harmonic transition-state theory on rev-vdW-DF2 gives the reaction Ru(chd)(CO)2* → Ru(chd)(CO)* + CO* on Ru(0001) (chd: 1,3-cyclohexadiene) (remark: this method missed its lab check on barriers; an adsorbate's ring lies on the surface, and has nearly left its metal) a log10 of the backward rate constant in s⁻¹ (300 °C, per site at unit coverages) of 8.2.